{"compound": "F6Rb2Zr", "space_group": "P-3m1", "method": "DFT (r2SCAN)", "distance between the nearest zirconium and fluorine atoms [Å]": 2.02, "distance between the nearest rubidium and fluorine atoms [Å]": 2.89}
{"compound": "Pd8ScTe2", "space_group": "Immm", "method": "DFT (r2SCAN)", "ε_2^inter(0.5 eV)": 60, "ε_2^inter(0.75 eV)": 33, "ε_2^inter(1 eV)": 30, "ε_2^inter(1.25 eV)": 27, "ε_2^inter(1.5 eV)": 23, "ε_2^inter(2 eV)": 21}
{"compound": "CsNd(SeO3)2", "space_group": "C2/c", "method": "DFT (r2SCAN)", "electron effective mass [m_e]": 2.00}
{"compound": "Hf4AlSn", "space_group": "I422", "method": "DFT (r2SCAN)", "average volume per atom [Å³/atom]": 21}
{"compound": "C8H11N3O3S", "space_group": "P-1", "method": "r2SCAN+rVV10", "distance between the nearest hydrogen and nitrogen atoms [Å]": 1.02, "distance between the nearest carbon and hydrogen atoms [Å]": 1.08, "distance between the nearest carbon and oxygen atoms [Å]": 1.24, "distance between the nearest carbon and nitrogen atoms [Å]": 1.33, "first-neighbor distance r(C–C) [Å]": 1.38, "distance between the nearest oxygen and sulfur atoms [Å]": 1.44}
{"compound": "La6SnBi", "space_group": "P4/mmm", "method": "DFT (r2SCAN)", "B_0 [GPa]": 45}
{"compound": "TmWO4Br", "space_group": "P-1", "method": "DFT (r2SCAN)", "ΔE_f [eV atom⁻¹]": -2.8}
{"compound": "Eu8In3", "space_group": "P-1", "method": "DFT (r2SCAN)", "B_0 [GPa]": 23}
{"compound": "Hf2Ir", "space_group": "Fd-3m", "method": "DFT (r2SCAN)", "ε_2^inter(0.5 eV)": 43, "ε_2^inter(0.75 eV)": 33, "ε_2^inter(1 eV)": 40, "ε_2^inter(1.25 eV)": 36, "ε_2^inter(1.5 eV)": 24, "ε_2^inter(2 eV)": 22}
{"compound": "BaSrSi", "space_group": "Pnma", "method": "DFT (r2SCAN)", "average volume per atom [Å³/atom]": 36}
{"compound": "BaErAgS3", "space_group": "C2/m", "method": "DFT (r2SCAN)", "elastic tensor component C11 [GPa]": 106, "elastic tensor component C12 [GPa]": 35.0, "elastic tensor component C13 [GPa]": 41.1, "elastic tensor component C22 [GPa]": 112, "elastic tensor component C23 [GPa]": 45.5, "elastic tensor component C33 [GPa]": 103}
{"compound": "Cd4KP2Sb", "space_group": "R-3m", "method": "r2SCAN+rVV10", "calculated minimum vertical gap between the valence and conduction bands [eV]": 0.16, "calculated energy gap including spin-orbit interaction [eV]": 0.00}
{"compound": "Rb3Se8TiY3", "space_group": "R-3m", "method": "r2SCAN+rVV10", "mean Rb Bader volume [Å³]": 28.3, "mean Y Bader volume [Å³]": 15.2, "mean Ti Bader volume [Å³]": 10.2, "mean Se Bader volume [Å³]": 37.5}
{"compound": "RbCrMo2O8", "space_group": "P-3m1", "method": "r2SCAN+U", "theoretical density [g/cm3]": 3.67}
{"compound": "C5H6F6O2", "space_group": "P1", "method": "r2SCAN+rVV10 shifted to the HSE06 gap", "refractive index extrapolated to infinite wavelength": 1.47, "clamped-ion dielectric permittivity ε(∞)": 2.17, "real part of the complex refractive index at 589 nm": 1.48, "Δn (long-wavelength limit)": 0.038, "birefringence Δn at 589 nm": 0.039, "ν_d": 99}
{"compound": "Al3Au8Y3", "space_group": "C2/m", "method": "DFT (r2SCAN)", "distance between the nearest gold and aluminum atoms [Å]": 2.46, "distance between the nearest yttrium and gold atoms [Å]": 3.02}
{"compound": "Au2La2Si4YZn2", "space_group": "Immm", "method": "DFT (r2SCAN)", "mean La Bader volume [Å³]": 21.9, "mean Y Bader volume [Å³]": 17.4, "mean Au Bader volume [Å³]": 21.3, "mean Zn Bader volume [Å³]": 19.5, "mean Si Bader volume [Å³]": 20.5}
{"compound": "C12H10BiBr3N2", "space_group": "P-1", "method": "r2SCAN+rVV10", "average volume per atom [Å³/atom]": 13}
{"compound": "Mg2RhSn2", "space_group": "C2/m", "method": "DFT (r2SCAN)", "elastic tensor component C46 [GPa]": -1.9}
{"compound": "Hg3Rb2S8Sn2", "space_group": "P2_1/c", "method": "r2SCAN+rVV10", "elastic tensor component C46 [GPa]": 1.2}
{"compound": "Cu2ZnZr", "space_group": "F-43m", "method": "DFT (r2SCAN)", "number of 4d electrons per zirconium atom in filled states": 3.8, "mean energy of the filled zirconium 4d states measured from the Fermi level [eV]": -2.18, "number of 3d electrons per copper atom in filled states": 9.7, "mean energy of the filled copper 3d states measured from the Fermi level [eV]": -3.03, "number of 3d electrons per zinc atom in filled states": 9.9, "mean energy of the filled zinc 3d states measured from the Fermi level [eV]": -7.51}
{"compound": "AsCsSe2", "space_group": "Pbca", "method": "r2SCAN+rVV10 shifted to the HSE06 gap", "calculated absorption onset relative to the band gap [eV]": 0.21, "photon energy hν at the 10 per micron onset of direct absorption [eV]": 2.75, "α at 589 nm (direct transitions only) [per μm]": 0.00, "photovoltaic efficiency limit of a 0.5 μm film from direct optical transitions [%]": 16.1}
{"compound": "Co3RuSb8", "space_group": "P2/m", "method": "DFT (r2SCAN)", "reflectance at a wavelength of 450 nm [%]": 55, "reflectance at a wavelength of 550 nm [%]": 54, "reflectance at a wavelength of 633 nm [%]": 50, "reflectance at a wavelength of 650 nm [%]": 50}
{"compound": "CuLa2S4", "space_group": "P2_1/m", "method": "DFT (r2SCAN)", "ΔE_f [eV atom⁻¹]": -1.9}